DFT results

Ti3SiC2(0001)/ScNbO4(010) by r2SCAN+rVV10 with HSE06 band edges (remark: this method failed a lab check: a barrier's change between two metals on one substrate) → electron barrier 0.62 eV, hole barrier 4.51 eV
Ru3Ni in contact with amorphous ZrO2 by DFT (r2SCAN) (remark: a learned potential made the glass; this method failed a lab check: effective work function on HfO₂) → effective work function 4.468 eV